Formula; Space group; Case; Functional; Result
Co1 Ni1 Si2; -; film, in (010) orientation,, about 12 Å thick (on the ordered crystal's own axes); PW91; WF 3.90 eV
N3 V1 W2; Amm2; (010) surface plane, 7.1 Å film; GGA-PBE; "avg. NN distance rNN 2.083 Å; height difference between the highest and lowest nuclei in the film 5.603 Å; minimum interatomic distance 1.975 Å"